Simulation summary

At the r2SCAN meta-GGA level, ordered ZnSe0.25S0.75 (#160) shows a calculated energy gap of 2.1 eV. According to r2SCAN+rVV10 with HSE06 band edges, a cubic Nb (110)/cubic YN (100) Schottky contact (remark: this method failed a lab check: a barrier's change between two metals on one substrate) has a φ_Bn of -0.238 eV and a φ_Bp of 1.30 eV. According to HSE06+SOC, AlAs/In0.1875Al0.8125As0.625Sb0.375 on AlAs0.8125Sb0.1875(001) has an electron barrier from AlAs into In0.1875Al0.8125As0.625Sb0.375 of 0.184 eV, a hole barrier from AlAs into In0.1875Al0.8125As0.625Sb0.375 of -0.735 eV, a calculated bandgap of AlAs of 1.84 eV and a calculated bandgap of In0.1875Al0.8125As0.625Sb0.375 of 1.29 eV. According to r2SCAN+rVV10, cubic BaSe (100) on top of orthorhombic PtF4 (010) has a shortest interatomic distance across the interface of 2.52 Å. According to r2SCAN+rVV10, tetragonal Ba2PbO4 (001) on top of TiO2 (100) [P4_2/mnm], coincidence cell 2 has a W_sep of 0.422 J m⁻², a shortest interatomic distance across the interface of 2.97 Å and an interfacial dipole of -1.35 eV. According to HSE06+SOC, the Ge–Si1−xGex (x = 0.40625) heterointerface on Si0.15625Ge0.84375(110) has an electron barrier from Ge into Si0.59375Ge0.40625 of -0.190 eV, a hole barrier from Ge into Si0.59375Ge0.40625 of 0.435 eV, a calculated bandgap of Ge of 0.672 eV and a calculated bandgap of Si0.59375Ge0.40625 of 0.916 eV. At the r2SCAN+rVV10 with HSE06 band edges level, a tetragonal BaO2 (110)/tetragonal PbBrF (001) heterostructure, coincidence cell 2 shows a hole barrier from BaO2 into PbBrF of 2.46 eV and an electron barrier from PbBrF into BaO2 of 3.05 eV. At the HSE06+SOC level, the InxGa1−xAs (x = 0.25)–InxGa1−xAs (x = 0.1875) heterointerface on GaAs(110) shows an electron barrier from In0.25Ga0.75As into In0.1875Ga0.8125As of 0.0476 eV, a hole barrier from In0.25Ga0.75As into In0.1875Ga0.8125As of 0.0329 eV, a calculated bandgap of In0.25Ga0.75As of 0.976 eV and a calculated bandgap of In0.1875Ga0.8125As of 1.06 eV. According to r2SCAN+rVV10, I-42d CuInSe2(110) on P31c Ge3N4(10-10) has a W_sep of 1.31 J m⁻², a shortest interatomic distance across the interface of 1.84 Å and an interfacial dipole of -0.444 eV. According to r2SCAN meta-GGA, a Zr contact to AlSb (001) has an interface energy of -0.324 J m⁻². According to r2SCAN+rVV10, P-6m2 WC(10-11) on Pnma SrTa2O6(100) (remark: this method failed a lab check: work of separation) has a W_sep of 1.89 J m⁻². According to r2SCAN+rVV10 with HSE06 band edges, a cubic CuBr (110)/cubic TiCoSb (110) heterostructure has a hole barrier from CuBr into TiCoSb of -0.867 eV and an electron barrier from TiCoSb into CuBr of -0.0802 eV. According to r2SCAN meta-GGA, a Sb3Mo gate electrode on HfSiO4 (remark: a learned potential made the glass; this method failed a lab check: effective work function on HfO₂) has a gate electrode EWF of 4.46 eV. According to r2SCAN+rVV10, Fm-3m ThO2(110) on Fm-3m SrF2(110), fit 2 has a W_sep of 2.02 J m⁻², a shortest interatomic distance across the interface of 2.51 Å and an interfacial dipole of 0.447 eV. According to r2SCAN meta-GGA, a-SiO2/a-HfO2 (oxide layer: 50% Lu + 50% Sc) (remark: a learned potential made the glass) has a gate threshold voltage shift of -0.151 V, a thickness increment Δt of 2.30 Å and a per-cation energy referenced to the corresponding crystalline oxide of 0.236 eV. At the r2SCAN meta-GGA level, MgZr4O9 (#12) shows a formation energy per atom of -3.6 eV/atom. According to HSE06+SOC, In0.3125Ga0.6875As/Al0.125Ga0.875As0.9375Sb0.0625 on GaAs(001) has an electron barrier from In0.3125Ga0.6875As into Al0.125Ga0.875As0.9375Sb0.0625 of 0.346 eV, a hole barrier from In0.3125Ga0.6875As into Al0.125Ga0.875As0.9375Sb0.0625 of 0.0845 eV, a calculated bandgap of In0.3125Ga0.6875As of 0.878 eV and a calculated bandgap of Al0.125Ga0.875As0.9375Sb0.0625 of 1.31 eV. At the r2SCAN+rVV10 with HSE06 band edges level, a rhombohedral KTbS2 (10-14)/cubic BAs (110) heterostructure (remark: 4f levels left out) shows a hole barrier from KTbS2 into BAs of -0.726 eV and an electron barrier from BAs into KTbS2 of 0.660 eV. According to r2SCAN+rVV10, Fm-3m GeTe(110) on I41/amd HfSiO4(100) has a W_sep of 0.694 J m⁻², a shortest interatomic distance across the interface of 2.06 Å and an interfacial dipole of 0.139 eV. According to r2SCAN+rVV10, hexagonal Zr2InN (0001) on top of TiO2 (110) [P4_2/mnm] has a shortest interatomic distance across the interface of 2.11 Å and an interfacial dipole of -0.472 eV. At the r2SCAN+rVV10 level, tetragonal CuAl2 (101) on top of tetragonal K2HgO2 (101), coincidence cell 3 shows a shortest interatomic distance across the interface of 1.72 Å and an interfacial dipole of 3.53 eV. According to r2SCAN+rVV10 with HSE06 band edges, a cubic MgO (100)/cubic C (111) heterostructure has a hole barrier from MgO into C of -2.13 eV and an electron barrier from C into MgO of -0.737 eV. At the r2SCAN+rVV10 level, cubic PrH2 (111) on top of cubic Fe (111) shows a W_sep of 2.85 J m⁻², a shortest interatomic distance across the interface of 1.74 Å and a V_CPD of -1.08 eV. At the r2SCAN+rVV10 level, cubic LaTe (100) on top of monoclinic MgWO4 (11-1) (remark: this method failed a lab check: work of separation) shows a W_sep of 1.21 J m⁻².